Calculated properties

Calculations on the (010) surface of Hf2TiCo2Si3 [Cmcm] with r2SCAN yield a surface formation energy of 1.9 J/m².
Calculations on CuAu-type CuGaS$_2$ with HSE06 yield a theoretical E$_g$^dir of 1.74 eV, a crystallographic density D$_x$ of 4.34 g/cm³ and an energy relative to competing phases of 12 meV per atom. As measured, CuGaS2 (chalcopyrite, I-42d) has a band gap of 2.5 eV (298 K, direct). As measured, CuGaS2 (gallite, I-42d) has a density of 4.35 g/cm³ (calculated from X-ray cell).
Calculations on AcBi [Fm$\bar{3}$m, #225] with HSE06 yield a theoretical VBM–CBM gap of 0.0 eV.
With HSE06, we obtain for NiMnO2F2 [Cmmm] a HSE06 maximum zone-center phonon frequency without the non-analytical term correction of 742 cm-1, a HSE06 integrated intensity of the strongest infrared band of 1805 km/mol per formula unit, a HSE06 total integrated infrared absorption intensity per unit volume of 77.59 km/mol per Å³, a fraction of the total IR intensity in the strongest line (HSE06) of 38 % and a HSE06 frequency of the most intense IR mode of 433 cm-1.
Calculations on Pt$_2$In$_3$ [P$\bar{3}$m1, #164] with phonons alone in r2SCAN, at 300 K yield a r2SCAN electron mean free path at 300 K of 21.0 nm.
With r2SCAN, we obtain for a (100)-oriented surface of YNi$_5$B$_2$ [Immm, #71] (ISPIN = 1) a vacuum work function of 4.1 eV.
With r2SCAN+U, we obtain for Cr$_3$(P$_2$O$_7$)$_2$ [P$\bar{1}$, #2] a theoretical VBM–CBM gap of 1.2 eV.
Calculations on GaSiO3 [P21] with r2SCAN yield a ΔE$_f$ of -2.4 eV atom⁻¹.